Al9Ir3Y2 [Cmcm], elements: Al and Y
functional: r2SCAN
formation energy E_f of the most favorable Al–Y swap defect: 3.86 eV